Benchmark for Li3Bi (Fm-3m)

Band gap: calculated: HSE06+D3 0.88 eV | measured: 0.7 eV (thermal gap)
Formation energy: calculated: HSE06+D3 -0.72 eV/atom | measured: -232.3 kJ/mol, or -0.6019 eV/atom (formation enthalpy)
Density: calculated: HSE06+D3 5.77 g/cm³ | measured: 4.98 g/cm³ (cubic); 5.03 g/cm³ (cubic, X-ray); 5.06 g/cm³ (Fm-3m)